Compound & Symmetry & Case & Theory & Theoretical E$_g$ [eV] \\
\hline
Mg$_3$BN$_3$ & P4/mmm, tetragonal & +3% (001) biaxial strain & vdW-DF-cx & 0.00 \\
Mg$_3$HgS$_2$Se$_2$ & R3m, rhombohedral & - & MN15-L & 1.79 \\